DFT results

Crystal	System	Method	Remark	Result
near-interface V_Si for HfO2/SiO2 on Si0.5Ge0.5(001) with the in-plane lattice constant of Si	Si0.5Ge0.5 side of interface 1 (upper (001) face, against SiO2), 7.4 Å deep, coordinated by 4 Si	TASK	one site in one model; one charge is only metastable; the defect moves or rebonds away from this site; a nearby site is lower; a lower state of another sort isn't counted; its rebonding leaves an atom further out short of a bond; not converged with the cell's size; the same calculation in HSE06 missed its lab check	thermodynamic charge-state transition energy (+1/0) from the valence band top of Si0.5Ge0.5 0.99 eV; thermodynamic charge-state transition energy (-1/-2) from the valence band top of Si0.5Ge0.5 -0.55 eV
a Ge vacancy near the interface of SiO2 on Si0.5Ge0.5(001) strained to Si	4.9 Å into the Si0.5Ge0.5 from interface 1, at a site bonded to 2 Ge + 2 Si	TASK	one site in one model; one charge is only metastable; the same calculation in HSE06 missed its lab check	thermodynamic charge-state transition energy (+1/0) from the valence band top of Si0.5Ge0.5 -0.60 eV; thermodynamic charge-state transition energy (0/-1) from the valence band top of Si0.5Ge0.5 -0.06 eV